Relaxed structures from a DFT study of these cases:
- P on C's site with added H near the interface of SiO2 on 4H-SiC(11-20)
- P on C's site near the interface of SiO2 on 4H-SiC(11-20)

They can include metastable forms and reference structures, such as a clean host or a free molecule. Learned potentials proposed many of the starting structures, and made any amorphous part.

A periodic cell (C79H5O57PSi106, charge -1, net moment 1 μB), relaxed in r2SCAN:
248
Lattice="10.6618 0 0 0 10.0772 0 0.455 0.5969 26.1351" pbc="T T T"
C 8.106 2.122 0.506
Si 2.815 0.166 0.605
C 2.831 2.087 0.571
C 4.561 7.086 0.632
Si 6.353 7.636 0.65
C 6.424 9.532 0.616
Si 8.127 0.221 0.707
Si 4.579 5.196 0.695
C 10.062 7.23 0.724
C 1.097 9.522 0.734
Si 1.029 2.645 0.763
Si 6.334 2.736 0.757
C 0.944 4.54 0.757
C 6.346 4.608 0.796
Si 9.931 5.362 0.765
Si 1.188 7.678 0.867
Si 9.033 2.741 2.123
Si 0.142 0.182 2.208
Si 5.46 0.157 2.153
C 5.472 2.048 2.244
Si 3.708 2.68 2.172
C 3.697 4.562 2.216
C 9.041 4.631 2.246
C 7.286 7.118 2.199
Si 3.735 7.725 2.23
Si 9.061 7.782 2.218
C 3.688 9.627 2.171
C 9.029 9.669 2.211
C 0.132 2.066 2.251
Si 1.924 5.173 2.269
Si 7.263 5.236 2.29
C 1.997 7.042 2.347
Si 2.817 0.176 3.724
Si 8.145 0.208 3.745
C 2.809 2.07 3.724
C 8.15 2.1 3.704
C 4.63 7.109 3.746
Si 6.395 7.745 3.742
C 1.045 9.62 3.739
C 6.375 9.627 3.707
Si 1.028 2.692 3.782
Si 6.368 2.695 3.769
C 1.033 4.573 3.798
C 6.368 4.584 3.792
Si 4.597 5.212 3.758
Si 9.927 5.225 3.786
C 9.933 7.125 3.76
Si 1.054 7.733 3.803
Si 0.155 0.178 5.287
Si 5.487 0.183 5.271
C 0.149 2.07 5.312
C 5.485 2.074 5.3
Si 3.708 2.697 5.275
Si 9.038 2.706 5.279
C 3.712 4.586 5.293
C 9.04 4.592 5.311
Si 1.937 5.217 5.318
Si 7.265 5.222 5.316
C 1.944 7.11 5.321
C 7.274 7.117 5.283
Si 3.72 7.738 5.278
Si 9.045 7.749 5.296
C 3.712 9.626 5.261
C 9.038 9.638 5.275
Si 2.83 0.182 6.805
Si 8.155 0.181 6.816
C 2.822 2.077 6.814
C 8.15 2.078 6.823
Si 1.044 2.701 6.847
Si 6.375 2.701 6.84
C 6.38 4.589 6.848
Si 4.606 5.22 6.83
Si 9.939 5.223 6.839
C 4.613 7.113 6.805
C 9.939 7.118 6.826
Si 1.054 7.742 6.842
Si 6.388 7.744 6.82
C 1.05 9.63 6.824
C 6.382 9.63 6.806
C 1.054 4.588 6.85
Si 3.723 7.742 8.334
C 3.722 9.627 8.33
Si 5.494 10.259 8.348
C 0.156 2.081 8.39
C 5.492 2.078 8.382
Si 3.715 2.705 8.353
Si 9.045 2.705 8.367
C 3.724 4.592 8.371
C 9.053 4.592 8.371
Si 1.948 5.222 8.381
Si 7.279 5.225 8.378
C 1.948 7.116 8.373
C 7.274 7.118 8.358
Si 9.046 7.746 8.355
C 9.048 9.633 8.354
Si 0.16 10.266 8.37
C 2.818 2.072 9.872
C 8.16 2.081 9.914
Si 1.049 2.706 9.932
Si 6.384 2.705 9.923
C 1.064 4.591 9.924
C 6.401 4.595 9.922
Si 4.62 5.215 9.911
Si 9.95 5.224 9.899
C 4.62 7.112 9.864
C 9.951 7.116 9.879
Si 1.051 7.746 9.901
Si 6.4 7.745 9.896
C 1.058 9.635 9.901
C 6.393 9.632 9.892
Si 2.827 10.266 9.852
Si 8.176 10.262 9.896
Si 3.646 7.798 11.296
Si 3.705 2.671 11.403
Si 9.06 2.708 11.446
C 3.725 4.54 11.431
C 9.078 4.594 11.442
C 1.923 7.117 11.441
C 7.337 7.121 11.419
Si 9.11 7.75 11.425
C 9.083 9.633 11.418
C 3.708 9.667 11.382
Si 5.507 10.274 11.428
C 5.495 2.083 11.473
C 10.828 2.091 11.504
Si 1.966 5.22 11.461
Si 7.299 5.223 11.451
Si 10.845 10.267 11.453
C 2.782 2.058 12.901
Si 2.803 10.278 12.944
C 8.168 2.059 12.985
Si 6.411 2.683 13.027
C 1.126 4.634 13.038
C 6.444 4.553 13.014
Si 4.618 4.955 13.022
Si 9.994 5.24 12.958
C 10 7.12 12.971
Si 1.122 7.75 13.048
Si 6.585 7.822 12.968
C 1.061 9.628 13.007
C 6.446 9.69 12.956
Si 8.205 10.249 12.953
Si 1.069 2.741 13.06
P 4.552 7.087 13.141
H 4.356 9.081 13.431
C 3.91 9.617 14.26
Si 9.04 2.732 14.442
Si 3.618 2.521 14.459
C 9.083 4.613 14.479
Si 7.33 5.303 14.499
C 7.363 7.168 14.522
Si 9.104 7.707 14.497
C 9.079 9.561 14.45
Si 10.789 10.211 14.536
C 10.785 2.033 14.605
C 5.443 2.069 14.568
C 3.738 4.413 14.622
Si 2.034 5.316 14.598
Si 5.582 10.282 14.553
C 1.979 7.2 14.666
Si 3.6 8.071 15.206
H 8.574 9.939 15.346
H 2.944 1.925 15.631
O 1.004 4.965 15.817
O 9.808 6.92 15.811
O 6.316 9.504 15.81
O 5.552 2.701 15.895
O 6.449 5.034 15.854
Si 10.074 5.291 15.911
O 4.897 7.319 15.939
O 0.616 9.491 15.923
O 8.5 2.335 15.963
O 0.387 2.402 16.029
Si 5.018 4.274 15.999
Si 6.427 7.857 15.994
Si 1.412 8.103 16.25
O 2.907 8.635 16.605
Si 9.725 2.79 16.955
O 9.638 4.415 17.222
O 4.343 4.595 17.422
O 7.144 7.523 17.419
O 0.983 7.301 17.606
O 9.705 2.061 18.369
Si 7.109 8.123 18.93
Si 4.448 4.302 18.997
O 5.648 8.82 19.036
Si 1.424 7.711 19.108
O 8.431 9.061 19.084
O 3.011 7.993 19.244
O 3.946 2.816 19.31
O 5.999 4.419 19.422
O 0.478 8.98 19.465
O 3.676 10.403 19.547
O 3.552 5.342 19.828
Si 4.214 8.921 19.776
Si 9.281 2.176 19.922
O 7.724 2.544 20.057
O 1.182 6.476 20.137
Si 9.688 9.306 20.092
Si 3.262 1.695 20.223
O 7.234 7.095 20.166
O 1.666 1.933 20.262
O 9.591 0.752 20.583
Si 6.812 3.731 20.64
O 10.16 3.246 20.75
Si 2.374 5.67 20.888
Si 0.966 2.919 21.337
O 7.709 4.86 21.344
O 4.456 8.594 21.346
O 9.608 8.431 21.429
O 1.772 4.306 21.479
Si 7.167 6.352 21.6
O 5.775 3.213 21.738
O 3.702 1.712 21.777
O 5.637 6.367 22.132
O 3.011 6.52 22.111
Si 4.376 7.352 22.379
Si 4.966 2.175 22.651
O 0.979 2.228 22.812
O 8.082 6.965 22.783
Si 8.932 8.334 22.877
O 5.878 0.903 22.984
O 7.93 9.547 23.188
Si 7.162 0.672 23.937
O 8.059 2.028 23.909
O 4.429 7.922 23.884
O 4.51 2.885 24.014
O 10.039 3.757 24.036
O 10.118 8.27 23.976
Si 0.85 3.103 24.168
O 2.214 3.997 24.328
O 7.598 4.564 24.421
Si 8.638 3.299 24.736
Si 3.636 3.664 25.111
Si 3.975 8.363 25.362
Si 10.308 8.988 25.406
O 6.463 10.507 25.397
O 4.323 5.095 25.504
Si 7.779 5.801 25.49
O 7.463 7.427 25.452
O 0.979 9.958 25.503
O 3.876 10 25.457
O 9.158 10.127 25.515
O 0.753 2.447 25.646
H 6.015 2.907 25.725
O 9.39 5.658 25.658
O 2.486 7.749 25.679
H 1.926 5.531 26.022

A periodic cell (C79H5O57PSi106, charge -1, net moment 1 μB), relaxed in r2SCAN:
248
Lattice="10.6618 0 0 0 10.0772 0 0.455 0.5969 26.1351" pbc="T T T"
C 8.104 2.123 0.502
Si 2.813 0.166 0.607
C 2.829 2.087 0.569
C 4.559 7.085 0.633
Si 6.349 7.638 0.649
C 6.421 9.534 0.612
Si 8.124 0.223 0.706
Si 4.577 5.195 0.693
C 10.061 7.232 0.728
C 1.095 9.523 0.734
Si 1.028 2.646 0.763
Si 6.332 2.736 0.753
C 0.942 4.542 0.754
C 6.344 4.608 0.794
Si 9.93 5.363 0.764
Si 1.186 7.679 0.87
Si 9.031 2.742 2.12
Si 0.141 0.185 2.206
Si 5.457 0.155 2.15
C 5.47 2.048 2.24
C 0.129 2.068 2.249
Si 3.705 2.68 2.171
C 3.694 4.563 2.214
C 9.039 4.632 2.243
C 7.282 7.12 2.197
Si 3.735 7.726 2.231
Si 9.057 7.784 2.219
C 3.686 9.627 2.172
C 9.027 9.671 2.21
Si 1.922 5.174 2.268
Si 7.26 5.238 2.288
C 1.995 7.044 2.349
Si 2.813 0.18 3.723
Si 8.14 0.211 3.745
C 2.807 2.072 3.723
C 8.147 2.102 3.7
C 4.624 7.112 3.75
Si 6.39 7.749 3.739
C 1.042 9.623 3.738
C 6.371 9.631 3.705
Si 1.027 2.694 3.78
Si 6.365 2.698 3.765
C 1.03 4.575 3.796
C 6.365 4.587 3.789
Si 4.593 5.214 3.758
Si 9.924 5.228 3.783
C 9.927 7.127 3.758
Si 1.048 7.735 3.805
Si 0.152 0.177 5.287
Si 5.486 0.186 5.267
C 0.146 2.072 5.309
C 5.482 2.078 5.296
Si 3.705 2.7 5.272
Si 9.034 2.709 5.274
C 3.708 4.588 5.292
C 9.035 4.595 5.307
Si 1.933 5.22 5.316
Si 7.26 5.225 5.312
C 1.939 7.113 5.321
C 7.269 7.121 5.283
Si 3.715 7.742 5.282
Si 9.042 7.752 5.293
C 3.708 9.63 5.266
C 9.034 9.641 5.274
Si 2.825 0.187 6.813
Si 8.15 0.189 6.811
C 2.819 2.082 6.814
C 8.147 2.083 6.817
Si 1.041 2.704 6.844
Si 6.371 2.706 6.834
C 1.047 4.592 6.847
C 6.374 4.594 6.845
Si 4.599 5.226 6.829
Si 9.933 5.226 6.835
C 4.604 7.119 6.81
C 9.931 7.122 6.823
Si 1.046 7.747 6.839
Si 6.378 7.75 6.819
C 1.046 9.633 6.825
C 6.377 9.634 6.802
Si 3.717 7.749 8.341
Si 9.04 7.751 8.35
C 3.717 9.635 8.345
Si 5.49 10.264 8.346
Si 0.161 0.192 8.369
C 0.153 2.084 8.387
C 5.487 2.084 8.374
Si 3.709 2.71 8.355
Si 9.041 2.71 8.36
C 3.716 4.597 8.37
C 9.046 4.596 8.366
Si 1.941 5.225 8.378
Si 7.27 5.232 8.374
C 1.941 7.121 8.372
C 7.266 7.125 8.356
C 9.045 9.638 8.35
C 2.816 2.081 9.878
C 8.155 2.088 9.905
Si 1.047 2.709 9.928
Si 6.377 2.714 9.915
C 1.054 4.595 9.92
C 6.389 4.605 9.917
Si 4.608 5.224 9.912
Si 9.942 5.23 9.891
C 4.604 7.12 9.874
C 9.942 7.121 9.871
Si 1.045 7.748 9.897
Si 6.382 7.757 9.889
C 1.059 9.637 9.902
C 6.387 9.642 9.885
Si 2.828 10.275 9.876
Si 8.17 10.271 9.888
Si 3.655 7.802 11.335
Si 3.699 2.683 11.415
Si 9.054 2.714 11.436
C 3.716 4.559 11.438
C 9.061 4.598 11.429
Si 7.285 5.242 11.442
C 1.917 7.118 11.441
C 7.315 7.137 11.414
Si 9.082 7.76 11.398
C 9.083 9.643 11.41
C 3.715 9.666 11.412
Si 5.5 10.282 11.421
C 5.489 2.096 11.463
C 10.821 2.089 11.498
Si 1.954 5.221 11.458
Si 10.853 10.269 11.453
C 2.78 2.046 12.906
Si 9.969 5.233 12.943
C 9.955 7.116 12.932
C 6.444 9.706 12.928
Si 8.197 10.269 12.934
C 8.158 2.079 12.975
Si 6.404 2.727 13.002
C 1.097 4.613 13.022
C 6.429 4.597 13.006
Si 4.604 5.04 13.019
Si 1.048 7.749 12.996
Si 6.556 7.848 12.961
C 1.077 9.621 13.011
Si 2.856 10.246 13.011
Si 1.064 2.722 13.054
P 4.53 7.182 13.211
Si 9.026 2.737 14.439
H 2.855 7.481 14.388
C 9.081 9.572 14.422
C 5.448 2.119 14.523
Si 3.611 2.529 14.46
C 9.055 4.626 14.478
Si 7.302 5.334 14.498
C 7.363 7.202 14.523
Si 9.104 7.722 14.46
C 3.86 9.826 14.466
Si 10.791 10.205 14.524
Si 5.583 10.324 14.482
C 10.771 2.028 14.608
C 3.725 4.443 14.6
Si 1.998 5.258 14.574
C 1.828 7.142 14.631
H 8.586 9.953 15.322
H 2.923 2.087 15.683
Si 3.836 8.642 15.682
O 0.983 4.924 15.811
O 6.386 5.123 15.845
O 9.866 6.938 15.766
O 6.4 9.609 15.758
O 5.584 2.742 15.855
Si 10.06 5.283 15.9
O 0.585 9.44 15.907
O 8.482 2.341 15.96
O 0.368 2.383 16.038
Si 4.992 4.292 15.979
Si 6.547 7.974 16.005
O 4.96 7.586 16.163
Si 1.302 8.014 16.237
O 2.738 8.61 16.809
Si 9.706 2.79 16.955
O 9.614 4.42 17.215
O 4.33 4.589 17.416
O 7.28 7.635 17.414
O 0.933 7.202 17.614
O 9.685 2.071 18.374
Si 4.454 4.277 18.987
Si 7.123 8.156 18.951
O 5.614 8.76 19.015
Si 1.393 7.654 19.108
O 8.388 9.151 19.169
O 3.952 2.788 19.29
O 2.98 7.952 19.291
O 6.01 4.381 19.404
O 0.447 8.933 19.432
O 3.668 10.373 19.526
O 3.567 5.318 19.829
Si 4.192 8.889 19.789
Si 9.301 2.185 19.938
O 7.739 2.52 20.103
O 1.171 6.424 20.146
Si 9.7 9.325 20.119
Si 3.267 1.671 20.209
O 7.259 7.09 20.151
O 1.674 1.917 20.26
O 9.672 0.775 20.603
Si 6.813 3.718 20.644
O 10.187 3.268 20.743
Si 2.389 5.647 20.891
Si 0.982 2.906 21.34
O 7.708 4.857 21.334
O 9.636 8.443 21.448
O 4.458 8.596 21.357
O 1.813 4.277 21.491
Si 7.177 6.351 21.591
O 5.76 3.222 21.737
O 3.717 1.681 21.76
O 5.647 6.374 22.119
O 3.02 6.513 22.105
Si 4.381 7.347 22.385
Si 4.965 2.167 22.646
O 0.981 2.217 22.815
O 8.092 6.965 22.771
Si 8.939 8.334 22.885
O 5.89 0.906 22.975
O 7.935 9.546 23.186
Si 7.17 0.674 23.934
O 8.066 2.03 23.903
O 4.43 7.912 23.889
O 4.495 2.872 24.006
O 10.041 3.758 24.031
O 10.118 8.261 23.988
Si 0.85 3.101 24.169
O 2.212 3.997 24.327
O 7.599 4.566 24.417
Si 8.64 3.301 24.734
Si 3.634 3.659 25.109
O 7.459 7.427 25.449
Si 3.972 8.361 25.366
Si 10.307 8.988 25.413
O 6.465 10.513 25.392
O 4.325 5.09 25.5
Si 7.778 5.801 25.489
O 0.977 9.958 25.502
O 3.876 9.999 25.458
O 9.155 10.128 25.514
O 0.751 2.447 25.646
H 6.014 2.911 25.719
O 9.389 5.66 25.656
O 2.483 7.749 25.68
H 1.925 5.532 26.019

A periodic cell (C79H5O57PSi106, charge -2), relaxed in r2SCAN:
248
Lattice="10.6618 0 0 0 10.0772 0 0.455 0.5969 26.1351" pbc="T T T"
C 8.102 2.121 0.504
Si 2.811 0.165 0.609
C 2.828 2.087 0.573
C 4.554 7.083 0.631
C 6.416 9.535 0.61
Si 8.121 0.219 0.707
Si 4.575 5.195 0.699
C 10.056 7.231 0.721
Si 6.344 7.639 0.653
C 1.092 9.521 0.727
Si 1.028 2.646 0.77
Si 6.329 2.734 0.761
C 0.94 4.54 0.753
C 6.342 4.606 0.797
Si 9.928 5.36 0.767
Si 1.183 7.676 0.868
Si 5.454 0.15 2.148
Si 9.033 2.74 2.127
Si 0.142 0.182 2.206
C 5.469 2.045 2.246
Si 3.704 2.679 2.178
C 3.691 4.56 2.215
C 9.039 4.629 2.244
C 7.28 7.117 2.194
Si 3.732 7.727 2.233
Si 9.053 7.781 2.219
C 3.683 9.625 2.168
C 9.025 9.668 2.207
C 0.13 2.065 2.252
Si 1.918 5.171 2.271
Si 7.26 5.237 2.293
C 1.99 7.04 2.344
Si 2.812 0.174 3.721
Si 8.14 0.208 3.749
C 2.807 2.068 3.728
C 8.149 2.099 3.704
C 4.622 7.107 3.745
Si 6.386 7.747 3.736
C 1.041 9.62 3.734
C 6.37 9.628 3.704
Si 1.027 2.692 3.785
Si 6.367 2.695 3.771
C 1.028 4.571 3.797
C 6.367 4.584 3.789
Si 4.594 5.211 3.759
Si 9.922 5.224 3.786
C 9.924 7.124 3.756
Si 1.047 7.733 3.805
Si 0.152 0.173 5.285
Si 5.488 0.186 5.273
C 0.147 2.067 5.313
C 5.484 2.075 5.302
Si 3.708 2.697 5.277
Si 9.036 2.706 5.282
C 3.712 4.585 5.291
C 9.036 4.591 5.31
Si 1.937 5.217 5.319
Si 7.261 5.223 5.314
C 1.938 7.109 5.318
C 7.266 7.118 5.278
Si 3.712 7.739 5.277
Si 9.039 7.75 5.296
C 3.71 9.627 5.261
C 9.036 9.637 5.272
Si 2.83 0.184 6.806
Si 8.152 0.18 6.813
C 2.821 2.078 6.817
C 8.149 2.077 6.825
Si 1.044 2.702 6.847
Si 6.374 2.702 6.842
C 1.056 4.589 6.848
C 6.377 4.589 6.848
Si 4.603 5.222 6.828
Si 9.939 5.221 6.838
C 4.606 7.114 6.802
C 9.931 7.117 6.823
Si 1.046 7.743 6.837
Si 6.384 7.746 6.819
C 1.048 9.63 6.823
C 6.38 9.63 6.803
Si 3.718 7.744 8.333
C 3.722 9.627 8.329
Si 5.493 10.258 8.345
Si 0.16 0.191 8.372
C 0.156 2.082 8.391
C 5.491 2.076 8.383
Si 3.715 2.707 8.356
Si 9.046 2.707 8.365
C 3.723 4.592 8.371
C 9.056 4.592 8.369
Si 1.947 5.222 8.377
Si 7.28 5.226 8.378
C 1.941 7.116 8.368
C 7.268 7.118 8.355
Si 9.04 7.747 8.351
C 9.047 9.635 8.355
Si 2.828 10.265 9.85
C 2.817 2.072 9.875
C 8.161 2.083 9.916
Si 1.05 2.707 9.931
Si 6.385 2.708 9.921
C 1.064 4.592 9.925
C 6.405 4.596 9.919
Si 4.623 5.213 9.909
Si 9.949 5.226 9.895
C 4.615 7.111 9.862
C 9.946 7.117 9.876
Si 1.048 7.747 9.897
Si 6.394 7.747 9.891
C 1.06 9.634 9.899
C 6.392 9.633 9.892
Si 8.177 10.266 9.897
Si 3.641 7.801 11.291
Si 3.708 2.673 11.4
Si 9.062 2.71 11.447
C 3.728 4.542 11.429
C 9.079 4.595 11.442
Si 7.299 5.225 11.445
C 1.919 7.118 11.439
C 7.331 7.122 11.415
Si 9.106 7.753 11.422
C 9.085 9.634 11.417
C 3.71 9.669 11.383
Si 5.51 10.279 11.431
Si 10.846 10.268 11.446
C 5.496 2.086 11.474
C 10.829 2.091 11.505
Si 1.969 5.222 11.461
C 2.783 2.06 12.903
Si 2.807 10.28 12.942
C 8.168 2.059 12.987
Si 6.412 2.683 13.028
C 1.129 4.635 13.037
C 6.444 4.552 13.014
Si 4.616 4.958 13.018
Si 9.997 5.238 12.954
C 9.997 7.12 12.968
Si 1.118 7.751 13.04
Si 6.59 7.827 12.964
C 1.062 9.63 13.007
C 6.451 9.693 12.957
Si 8.207 10.247 12.951
Si 1.069 2.744 13.059
P 4.55 7.087 13.138
H 4.363 9.087 13.427
C 3.915 9.615 14.258
Si 9.041 2.736 14.439
Si 3.62 2.522 14.458
C 9.086 4.616 14.479
Si 7.331 5.302 14.495
C 7.363 7.167 14.521
Si 9.103 7.709 14.49
C 9.083 9.564 14.453
Si 10.792 10.213 14.533
Si 5.585 10.283 14.548
C 10.785 2.035 14.608
C 5.446 2.068 14.571
C 3.742 4.412 14.624
Si 2.038 5.318 14.587
C 1.976 7.202 14.66
Si 3.605 8.062 15.191
H 8.581 9.942 15.35
H 2.948 1.929 15.633
O 1.011 4.969 15.815
O 9.809 6.923 15.81
O 6.315 9.503 15.812
O 5.553 2.7 15.904
O 6.454 5.031 15.856
Si 10.08 5.295 15.903
O 4.9 7.314 15.941
O 0.623 9.496 15.925
O 8.5 2.342 15.965
O 0.39 2.4 16.036
Si 5.022 4.273 15.993
Si 6.427 7.857 15.986
Si 1.417 8.105 16.238
O 2.914 8.626 16.598
Si 9.726 2.798 16.951
O 9.646 4.423 17.222
O 4.347 4.6 17.42
O 7.142 7.526 17.418
O 0.985 7.306 17.601
O 9.697 2.073 18.37
Si 7.109 8.127 18.923
Si 4.45 4.305 18.991
O 5.65 8.828 19.04
Si 1.425 7.715 19.098
O 8.431 9.065 19.084
O 3.012 7.998 19.245
O 3.942 2.821 19.309
O 6.001 4.416 19.421
O 0.48 8.984 19.463
O 3.674 10.408 19.547
O 3.556 5.346 19.825
Si 4.214 8.926 19.776
Si 9.279 2.18 19.923
O 7.721 2.542 20.073
O 1.184 6.479 20.127
Si 9.69 9.308 20.09
Si 3.261 1.7 20.223
O 7.233 7.096 20.159
O 1.664 1.936 20.263
O 9.594 0.755 20.58
Si 6.808 3.734 20.644
O 10.159 3.249 20.752
Si 2.375 5.674 20.881
Si 0.964 2.923 21.339
O 7.706 4.866 21.341
O 4.452 8.6 21.347
O 9.612 8.432 21.426
O 1.771 4.311 21.471
Si 7.163 6.358 21.596
O 5.764 3.228 21.741
O 3.703 1.715 21.776
O 5.632 6.374 22.124
O 3.008 6.526 22.105
Si 4.372 7.358 22.38
Si 4.965 2.179 22.654
O 0.978 2.233 22.812
O 8.078 6.974 22.775
Si 8.931 8.34 22.873
O 5.887 0.913 22.969
O 7.933 9.557 23.17
Si 7.169 0.68 23.931
O 8.065 2.037 23.898
O 4.422 7.922 23.883
O 4.505 2.881 24.016
O 10.04 3.761 24.035
O 10.113 8.271 23.973
Si 0.85 3.107 24.174
O 2.216 3.997 24.322
O 7.597 4.568 24.418
Si 8.638 3.304 24.741
Si 3.634 3.662 25.118
O 7.454 7.425 25.449
Si 3.969 8.361 25.367
Si 10.301 8.988 25.407
O 6.465 10.513 25.383
O 4.322 5.095 25.5
Si 7.773 5.801 25.495
O 0.972 9.956 25.492
O 3.872 9.998 25.455
O 9.149 10.128 25.508
O 0.754 2.449 25.647
H 6.013 2.913 25.724
O 9.386 5.659 25.657
O 2.479 7.748 25.675
H 1.925 5.531 26.02

A periodic cell (C79H5O57PSi106, charge -2), relaxed in r2SCAN:
248
Lattice="10.6618 0 0 0 10.0772 0 0.455 0.5969 26.1351" pbc="T T T"
C 8.11 2.133 0.495
Si 2.814 0.176 0.608
C 2.835 2.099 0.565
C 4.555 7.095 0.634
C 6.419 9.548 0.608
Si 8.126 0.231 0.705
C 0.947 4.558 0.749
Si 4.582 5.207 0.698
C 10.053 7.246 0.725
Si 6.344 7.654 0.658
C 1.093 9.536 0.727
Si 1.036 2.663 0.768
Si 6.337 2.745 0.753
C 6.35 4.617 0.792
Si 9.932 5.374 0.765
Si 1.179 7.692 0.877
Si 5.457 0.164 2.146
Si 9.039 2.754 2.118
Si 0.146 0.199 2.203
C 0.134 2.079 2.245
C 5.476 2.058 2.236
Si 3.71 2.694 2.173
C 3.697 4.576 2.211
C 9.043 4.643 2.24
C 7.276 7.133 2.2
Si 3.733 7.742 2.237
Si 9.05 7.798 2.225
C 3.686 9.638 2.168
C 9.029 9.684 2.206
Si 1.924 5.185 2.269
Si 7.264 5.253 2.292
C 1.989 7.057 2.352
Si 2.815 0.193 3.721
Si 8.14 0.223 3.747
C 2.813 2.084 3.719
C 8.153 2.115 3.694
Si 6.383 7.766 3.742
C 1.042 9.636 3.736
C 6.369 9.646 3.706
Si 1.033 2.708 3.776
Si 6.37 2.712 3.764
C 1.032 4.587 3.793
C 6.368 4.602 3.787
Si 4.595 5.227 3.758
Si 9.924 5.243 3.787
C 4.616 7.124 3.754
C 9.92 7.141 3.762
Si 1.042 7.75 3.811
Si 0.151 0.193 5.286
Si 5.487 0.203 5.271
C 0.15 2.086 5.302
C 5.485 2.092 5.29
Si 3.709 2.714 5.269
Si 9.037 2.725 5.274
C 3.709 4.603 5.29
C 9.037 4.61 5.307
Si 1.933 5.237 5.32
Si 7.26 5.239 5.313
C 1.93 7.129 5.326
C 7.258 7.136 5.289
Si 3.706 7.757 5.287
Si 9.032 7.768 5.299
C 3.708 9.644 5.266
C 9.032 9.655 5.277
Si 2.824 0.202 6.811
Si 8.148 0.203 6.818
C 2.82 2.096 6.808
C 8.148 2.097 6.814
Si 1.04 2.722 6.842
Si 6.373 2.721 6.827
C 1.048 4.609 6.846
C 6.373 4.609 6.845
Si 4.596 5.242 6.832
Si 9.933 5.239 6.837
C 4.595 7.135 6.813
C 9.919 7.137 6.834
Si 1.036 7.762 6.846
Si 6.371 7.765 6.827
C 1.041 9.648 6.826
C 6.375 9.65 6.811
Si 3.706 7.763 8.344
C 3.711 9.649 8.342
Si 0.154 0.209 8.372
Si 5.485 0.203 8.353
C 0.151 2.1 8.38
C 5.487 2.099 8.364
Si 3.707 2.728 8.353
Si 9.042 2.725 8.355
C 3.715 4.612 8.369
C 9.043 4.613 8.369
Si 1.939 5.239 8.378
Si 7.267 5.25 8.379
C 1.927 7.136 8.38
C 7.254 7.142 8.368
Si 9.029 7.768 8.364
C 9.039 9.654 8.364
C 2.81 2.095 9.871
C 8.152 2.104 9.903
Si 1.044 2.727 9.919
Si 6.373 2.727 9.904
C 1.05 4.613 9.922
C 6.388 4.619 9.918
Si 4.604 5.237 9.909
Si 9.937 5.249 9.899
C 4.591 7.133 9.875
C 9.929 7.14 9.892
Si 1.034 7.767 9.909
Si 6.37 7.771 9.905
C 1.049 9.655 9.904
C 6.378 9.655 9.904
Si 2.821 10.29 9.873
Si 8.161 10.285 9.903
Si 3.645 7.819 11.335
C 5.48 2.099 11.44
Si 3.692 2.697 11.404
Si 9.052 2.73 11.438
C 3.709 4.571 11.432
C 9.059 4.616 11.439
Si 7.286 5.264 11.43
C 7.301 7.159 11.438
Si 9.07 7.777 11.429
C 3.701 9.681 11.401
C 9.066 9.659 11.434
Si 5.488 10.286 11.445
C 10.817 2.112 11.489
Si 1.947 5.248 11.465
C 1.901 7.142 11.455
Si 10.835 10.291 11.45
C 2.769 2.064 12.9
Si 9.978 5.251 12.943
C 8.15 2.086 12.978
Si 6.391 2.725 12.954
Si 1.06 2.753 13.049
C 1.101 4.647 13.034
C 6.407 4.587 12.991
Si 4.584 5.075 13.004
C 9.941 7.133 12.977
Si 1.041 7.78 13.026
Si 6.529 7.868 12.992
C 1.035 9.646 12.996
C 6.444 9.728 12.996
Si 2.825 10.244 12.998
Si 8.198 10.273 12.978
P 4.51 7.208 13.212
Si 3.593 2.553 14.449
Si 9.034 2.729 14.434
Si 7.367 5.304 14.379
H 2.895 7.56 14.363
C 3.801 9.807 14.403
Si 5.474 0.341 14.47
C 5.438 2.203 14.482
C 9.07 4.609 14.486
C 7.359 7.16 14.517
Si 9.093 7.729 14.525
C 9.075 9.581 14.5
Si 10.807 10.225 14.537
C 10.779 2.046 14.598
C 3.701 4.481 14.597
Si 1.994 5.34 14.578
C 1.884 7.22 14.636
H 8.559 9.95 15.396
H 2.981 2.129 15.724
O 5.76 2.935 15.722
O 0.982 4.98 15.816
O 9.762 6.92 15.842
Si 4.936 4.341 15.944
O 6.344 5.324 15.869
Si 10.059 5.305 15.916
Si 4.27 8.967 15.878
O 0.736 9.534 15.903
O 8.504 2.334 15.966
O 0.391 2.412 16.029
O 5.77 9.748 15.998
Si 6.43 7.061 16.096
O 4.871 7.418 16.149
Si 1.637 8.213 16.215
Si 9.73 2.793 16.945
O 3.002 8.876 16.872
O 9.62 4.418 17.225
O 4.357 4.583 17.421
O 7.184 7.247 17.515
O 1.166 7.322 17.514
O 9.711 2.058 18.36
Si 4.482 4.262 18.993
Si 7.103 8.007 18.953
O 5.641 8.71 18.976
Si 1.455 7.663 19.062
O 8.417 8.957 19.059
O 3.952 2.785 19.297
O 6.043 4.366 19.391
O 3.016 7.966 19.357
O 0.451 8.884 19.422
O 3.771 10.373 19.579
O 3.619 5.318 19.834
Si 4.259 8.872 19.809
Si 9.3 2.128 19.914
O 1.199 6.385 20.041
O 7.748 2.505 20.086
Si 9.676 9.225 20.065
Si 3.296 1.659 20.231
O 1.694 1.866 20.268
O 7.189 7.068 20.252
O 9.591 0.68 20.527
Si 6.835 3.701 20.642
O 10.188 3.18 20.755
Si 2.397 5.639 20.849
Si 1 2.873 21.335
O 1.81 4.264 21.435
O 7.719 4.83 21.364
O 9.598 8.376 21.419
O 4.564 8.54 21.362
O 5.759 3.211 21.712
Si 7.156 6.305 21.675
O 3.714 1.7 21.788
O 3.001 6.521 22.069
O 5.628 6.289 22.216
Si 4.381 7.311 22.403
Si 4.979 2.175 22.659
O 1.005 2.216 22.82
O 8.082 6.949 22.826
Si 8.935 8.324 22.881
O 5.906 0.914 22.966
O 7.945 9.553 23.157
Si 7.189 0.679 23.929
O 8.079 2.041 23.889
O 4.395 7.907 23.891
O 4.521 2.896 24.009
O 10.052 3.761 24.019
O 10.125 8.28 23.971
Si 0.863 3.111 24.169
O 2.229 4.005 24.31
O 7.61 4.576 24.413
Si 8.65 3.31 24.734
Si 3.645 3.673 25.114
Si 3.963 8.368 25.375
Si 10.304 9 25.409
O 6.473 10.518 25.375
O 4.331 5.106 25.496
Si 7.782 5.812 25.492
O 7.459 7.438 25.456
O 0.972 9.97 25.491
O 3.872 10.006 25.45
O 9.146 10.136 25.501
O 0.762 2.464 25.645
O 9.396 5.67 25.649
H 6.024 2.924 25.714
O 2.473 7.759 25.684
H 1.931 5.549 26.015
